{"compound": "Y3C", "space_group": "R-3m", "system": "(11-20) surface, 8.9 Å film", "method": "HSE06", "remark": "doubtful: it includes the strain energy of another functional's geometry", "surface energy [J/m2]": 1.20}
{"compound": "Cd₂Hg₃S₃Se₂ (010) surface", "space_group": "#44", "system": "6.3 Å thick film", "method": "PBEsol", "surface energy [J/m2]": 0.31}
{"compound": "Y₄CSn₂ (100) surface", "space_group": "#139", "system": "9.5 Å thick film", "method": "HSE06", "remark": "doubtful: it includes the strain energy of another functional's geometry", "surface energy [J/m2]": 1.16}
{"compound": "Al₃As₂Sb (101̄0) surface", "space_group": "#186", "system": "10.7 Å thick film", "method": "r2SCAN+rVV10", "remark": "doubtful: it includes the strain energy of another functional's geometry", "surface energy [J/m2]": 0.73}
{"compound": "LaScZn₂ (110) surface", "space_group": "#123", "system": "4.9 Å thick film", "method": "r2SCAN", "surface energy [J/m2]": 1.08}
{"compound": "Sr₂As (100) surface", "space_group": "#139", "system": "9.5 Å thick film", "method": "PBEsol+D3(BJ)", "remark": "doubtful: it includes the strain energy of another functional's geometry", "surface energy [J/m2]": 0.67}
{"compound": "TaMn₂Ge (110) surface", "space_group": "#225", "system": "4.2 Å thick film", "method": "r2SCAN", "surface energy [J/m2]": 1.68}
{"compound": "La₂Pd₆B (0001) surface", "space_group": "#164", "system": "5.3 Å thick film", "method": "r2SCAN", "surface energy [J/m2]": 0.83}
{"compound": "TaMoSi (100) surface", "space_group": "#62", "system": "10.2 Å thick film", "method": "r2SCAN", "surface energy [J/m2]": 3.14}
{"compound": "Nb₂W₂Mo₃ (100) surface", "space_group": "#12", "system": "9.9 Å thick film", "method": "PET-OMat-S (machine-learned potential)", "surface energy [J/m2]": 2.93}
{"compound": "ScTaCo₂Bi₂ (100) surface", "space_group": "#31", "system": "4.3 Å thick film", "method": "HSE06", "remark": "doubtful: it includes the strain energy of another functional's geometry", "surface energy [J/m2]": 1.46}
{"compound": "In2Ga2S5Se", "space_group": "C2", "system": "(100) surface, 18.6 Å film", "method": "HSE06", "remark": "doubtful: two programs disagree under PBEsol", "surface energy [J/m2]": -0.12}
{"compound": "SrAl (101̄0) surface", "space_group": "#194", "system": "11.6 Å thick film", "method": "MS-PBEl", "remark": "doubtful: it includes the strain energy of another functional's geometry", "surface energy [J/m2]": 0.81}
{"compound": "NiBi₂O₆ (001) surface", "space_group": "#136", "system": "9.8 Å thick film", "method": "r2SCAN", "remark": "doubtful", "surface energy [J/m2]": 1.42}
{"compound": "ZrTi₃Nb₃ (100) surface", "space_group": "#11", "system": "13.3 Å thick film", "method": "HSE06", "remark": "doubtful: it includes the strain energy of another functional's geometry", "surface energy [J/m2]": 2.06}
{"compound": "Cd₂SeTe (110) surface", "space_group": "#26", "system": "11.5 Å thick film", "method": "LDA", "remark": "doubtful: it includes the strain energy of another functional's geometry", "surface energy [J/m2]": 0.34}
{"compound": "KTe (112̄0) surface", "space_group": "#194", "system": "13.9 Å thick film", "method": "PET-OMat-S (machine-learned potential)", "surface energy [J/m2]": 0.22}
{"compound": "Pd₂B (010) surface", "space_group": "#58", "system": "10.2 Å thick film", "method": "HSE06", "remark": "doubtful: it includes the strain energy of another functional's geometry", "surface energy [J/m2]": 1.63}
{"compound": "Pd5Te2", "space_group": "C2/m", "system": "(100) surface, 12.4 Å film", "method": "r2SCAN", "remark": "doubtful: the cells may differ in a second way, such as a distortion that only some of them made, so their differences needn't come from the stated change", "surface energy [J/m2]": 1.03}
{"compound": "Mn₂TiSe₄ (010) surface", "space_group": "#8", "system": "8.7 Å thick film", "method": "HSE06", "remark": "doubtful: it includes the strain energy of another functional's geometry", "surface energy [J/m2]": 0.34}
{"compound": "Ca₂VO₄ (010) surface", "space_group": "#55", "system": "13.7 Å thick film", "method": "HSE06", "surface energy [J/m2]": 1.35}
{"compound": "Sc₃SnO (100) surface", "space_group": "#127", "system": "12.3 Å thick film", "method": "r2SCAN+rVV10", "surface energy [J/m2]": 1.48}
{"compound": "PtPd₃P (110) surface", "space_group": "#12", "system": "10.6 Å thick film", "method": "HSE06", "remark": "doubtful: it includes the strain energy of another functional's geometry", "surface energy [J/m2]": 1.63}
{"compound": "Ta₂Ni₃Ge (101̄0) surface", "space_group": "#194", "system": "4.2 Å thick film", "method": "HSE06", "remark": "doubtful: it includes the strain energy of another functional's geometry", "surface energy [J/m2]": 2.56}